Computed values

According to r²SCAN, the Y-Sc-Hg compound YScHg (space group P21/m, monoclinic) has a total magnetic moment per atom of 0.0 μB per atom. At the r2SCAN+rVV10 level, C8H8N6NiS2 (space group P21/c) shows a total magnetic moment per atom of 0.1 μB per atom.